Calculated properties

transition-state theory on RPBE with r²SCAN+rVV10's prefactor gives an isolated Mn adatom at the B-type step (triangular microfacet) on Cu(111) (remark: the same calculation in r2SCAN+rVV10 missed its lab check on barriers; the prefactor is assumed, and may be tenfold off) a kex,down per path (T = 25 °C) of 6.5e+09 s⁻¹, a kex,down per path (T = 100 °C) of 2e+10 s⁻¹ and a kex,down per path (T = 250 °C) of 6.9e+10 s⁻¹.